At the r2SCAN+rVV10 level, La3Si3Cl2 (space group No. 12) shows a real part of the relative permittivity at 633 nm of 7.1 and an imaginary relative permittivity (2nk) at 633 nm of 12.
According to DFT-r2SCAN, Ta3Cu (space group No. 65) has an imaginary part of the interband dielectric function at 0.5 eV of 77, an imaginary part of the interband dielectric function at 0.75 eV of 67, an imaginary part of the interband dielectric function at 1 eV of 59, an imaginary part of the interband dielectric function at 1.25 eV of 48, an imaginary part of the interband dielectric function at 1.5 eV of 29 and an imaginary part of the interband dielectric function at 2 eV of 14.
At the DFT-r2SCAN level, potassium dawsonite (KAl(CO3)(OH)2) shows a single-crystal elastic constant C11 of 47.2 GPa, a single-crystal elastic constant C12 of 48.1 GPa, a single-crystal elastic constant C13 of 11.9 GPa, a single-crystal elastic constant C22 of 109 GPa, a single-crystal elastic constant C23 of 22.3 GPa and a single-crystal elastic constant C33 of 181 GPa.
At the DFT-r2SCAN level, La12Pd5Sn (space group No. 71) shows a formation energy of -0.58 eV/atom.
At the DFT-HSE06 level, Y2Bi4S9 (space group P-3c1) shows a calculated minimum vertical gap between the valence and conduction bands of 2.16 eV, a calculated band-gap energy (incl. SOC) of 1.15 eV and a calculated min. direct gap (incl. SOC) of 1.15 eV.
At the r2SCAN+rVV10 level, BiPdTe (space group No. 31) shows a Bi-6s N(EF) per eV per Bi atom of 0.082, a Bi-6p N(EF) per eV per Bi atom of 0.41, a Pd-4d N(EF) per eV per Pd atom of 0.40, a Te-5s N(EF) per eV per Te atom of 0.048 and a Te-5p N(EF) per eV per Te atom of 0.56.
At the DFT-r2SCAN level, RhPd8Zn2 (space group No. 12) shows a μ_0M_s of 0.12 T and a spin polarization at EF of -8 %.
At the DFT-r2SCAN level, CuTi(PO4)2 (space group No. 11) shows a density of states effective mass for electrons of 14 m_0, a 300 K effective density of conduction-band states NC of 1.3e+21 cm^-3, an energy separation to the next conduction band of the same spin of 0.06 eV, a valence-band hole effective mass of 45 m_0, an effective hole mass for density of states calculations of 16 m_0 and a NV (300 K) of 1.6e+21 cm^-3.
According to DFT-r2SCAN, SrPtRuO6 (space group P312) has a G of 36.2 GPa, a Young's modulus E of 97.1 GPa, a Poisson ratio of 0.34, a density ρ of 6.36 g/cm³, a bulk modulus B of 89.9 GPa and a universal anisotropy of 1.0.
According to DFT-r2SCAN, Ag4InGa4 (space group P42/nmc) has an imaginary part of the interband dielectric function at 0.5 eV of 108, an imaginary part of the interband dielectric function at 0.75 eV of 77, an imaginary part of the interband dielectric function at 1 eV of 47, an imaginary part of the interband dielectric function at 1.25 eV of 37, an imaginary part of the interband dielectric function at 1.5 eV of 35 and an imaginary part of the interband dielectric function at 2 eV of 24.
At the DFT-r2SCAN level, Sc4PbC2S (space group P-6m2) shows a Sc-3d N(EF) per eV per Sc atom of 0.27, a Pb-6s N(EF) per eV per Pb atom of 0.026, a Pb-6p N(EF) per eV per Pb atom of 0.29, a C-2p N(EF) per eV per C atom of 0.017 and a S-3p N(EF) per eV per S atom of 0.018.
According to DFT-r2SCAN, Sc2Rh4InGa (space group No. 123) has a colour parameter L* of 72, a CIELAB a* (+ red, − green) of 13, a color parameter b* of 0.00 and a chroma C* of 13.